First-principles data

We ran HSE06+D3 on NbSe2Br2 [C2/m] and found that its calculated band gap is 1.57 eV.

When KMgBO3 [P213] is calculated with r2SCAN, the hydrostatic piezoelectric coefficient is 0.0 pC/N, the largest piezoelectric shear coefficient is 3.0 pC/N and the largest coupling of a shear thickness vibration is 0.5 %.

When Be3ZnPo4 [R3m] is calculated with r2SCAN, the volume is 26.9 Å³/atom.

We ran r²SCAN+rVV10 on K2PdH3 [Immm] and found that its highest plasma frequency of any direction is 5.36 eV and its difference between the highest and the lowest plasma frequency is 4.34 eV.

When KThPt2Sb2 [P-3m1] is calculated with r2SCAN, the density is 8.96 g/cm³, the energy above competing phases is -16 meV/atom, the cohesive energy is 4.86 eV/atom and the states at Fermi level is 0.29 per eV per atom.

When PbGeBr2Cl2 [P21] is calculated with rev-vdW-DF2, the magnetic moment is 0.00 μB/atom.

When cubic BaCl2 [Fm-3m] is calculated with r²SCAN+rVV10, the lowest optical vibration is 135 cm⁻¹ and the top vibration frequency is 211 cm⁻¹.

We ran rev-vdW-DF2 on Tl2O [P42/mnm] and found that its density is 7.05 g/cm³ and its energy above competing phases is 227 meV/atom. As measured, Tl2O (rhombohedral, R-3m) has a density of 10.36 g/cm³.

When ThIn2 [P6/mmm] is calculated with PBE, the formation energy is -0.28 eV/atom.

When rubidium lead tribromide (RbPbBr3) [P4/mbm] is calculated with r²SCAN+rVV10, the magnetic moment is 0.00 μB/atom.

We ran PBEsol, harmonic on Na2BeVF6 [Fm-3m] and found that its lowest optical phonon at Γ (negative if imaginary) by PBEsol is -120 cm⁻¹, its highest phonon at Γ without the LO shift by PBEsol is 594 cm⁻¹, its lowest phonon among the waves that double the cell (negative if imaginary) by PBEsol is -120 cm⁻¹, its most imaginary phonon (negative, or 0 if there is none) by PBEsol is -120 cm⁻¹, its top of the phonon spectrum by PBEsol is 622 cm⁻¹ and its frequency of the octahedra's tilt (negative if imaginary) by PBEsol is -120 cm⁻¹.

When NaLuSe2 [R-3m] is calculated with phonons at Γ and the response to a field (r²SCAN+rVV10), the static permittivity, as AMSET was given it is 12.5 and the polar phonon's effective energy is 27 meV.

We ran r²SCAN+rVV10 on GaAsCl [P-3m1] and found that its calculated excess of a free layer's least direct gap over its band gap is 0.00 eV, its depth of a free layer's highest filled level below the vacuum's is 6.94 eV, its step in the vacuum level across a free layer is 0.00 eV, its calculated excess of a free layer's band gap over the crystal's is 0.02 eV and its net moment of a free layer is 0 μB per nm².

When Ba2NH [R-3m] is calculated with r2SCAN, the density is 5.11 g/cm³, the energy above competing phases is 7 meV/atom and the cohesive energy is 3.47 eV/atom.

When selenium(IV) oxide (SeO2) [P2_12_12_1] is calculated with r²SCAN+rVV10, the density is 4.26 g/cm³, the energy above competing phases is 24 meV/atom and the cohesive energy is 3.53 eV/atom. Experimentally, SeO2 (selenolite, P42/mbc) has a density of 4.162 g/cm³.

We ran r2SCAN on CsTl7 [R-3m] and found that its spin polarisation of the current, negative for the minority spin is 0.0 %, its lowest plasma frequency of any direction is 0.93 eV, its highest plasma frequency of any direction is 4.05 eV, its resistivity times mean free path is 27.4 10⁻¹⁶ Ω m², its resistivity times mean free path, along the best axis is 19.0 10⁻¹⁶ Ω m² and its resistivity times mean free path, along the worst axis is 242.3 10⁻¹⁶ Ω m².